Simulation summary

| Crystal | Space group | Method | Magnetization M [μB per atom] |
|---|---|---|---|
| monoclinic Ca2FeAlO6 | P2_1/c, #14 | DFT-r2SCAN | 0.00 |
| trigonal PdPt3Sn4 | P-3m1, #164 | DFT-r2SCAN | 0.00 |
| YBi2ScO8 | C2 | r²SCAN+rVV10 | 0.00 |
| triclinic NaLiS3 | P-1, #2 | DFT-r2SCAN | 0.00 |
| orthorhombic GaTh2Hf3N3 | Cmcm, #63 | DFT-r2SCAN | 0.00 |
| cubic Mg2Pt3B | P4_332, #212 | DFT-r2SCAN | 0.00 |
| monoclinic ZrTa5C6 | C2/m, #12 | DFT-r2SCAN | 0.00 |
| Bi4ZnW3O16 | Ccc2 | DFT-r2SCAN | 0.00 |
| monoclinic GeSi2O6 | C2/c, #15 | DFT-r2SCAN | 0.00 |
| BaRu4Sb12 | Im-3 | DFT-r2SCAN | 0.00 |
| MoSn15Ge32Si16 | P-4 | DFT-r2SCAN | 0.00 |
| tetragonal Mg7Pt8Tl | I4/mmm, #139 | DFT-r2SCAN | 0.00 |